Simulation summary

With r²SCAN, we obtain for monoclinic Hf3Zr2CrN6 (No. 10) a total magnetic moment per atom of 0.18 μ_B/atom.

Calculations on monoclinic KAlSe2 (No. 15) (in the KFeSe2 lattice) with GGA-PBEsol yield an average nearest-neighbor distance ⟨d_NN⟩ of 2.584 Å and an avg. NN distance at the Al site (4 neighbors) of 2.367 Å.

With r²SCAN, we obtain for monoclinic BaTeCl (No. 12) an electron band mass of 1.34 m₀.

Calculations on orthorhombic PdAu5Cu4 (No. 65) with r²SCAN yield a bulk modulus K of 159 GPa.